Calculated properties

Formula	Symmetry	Case	Functional	Electron affinity [eV]
Si (110)	-	slab thickness 7.7 Å, H-passivated	HSE06@PBE	3.3
MgZn$_2$Te$_3$ (11$\bar{2}$0)	P3m1, trigonal	slab thickness = 4.4 Å	r2SCAN	2.8
KO$_3$Br (11$\bar{2}$0)	R3m, rhombohedral	slab thickness = 14.8 Å	PBEsol	2.6
Ge$_3$H	-	freestanding sheet	r2SCAN	4.2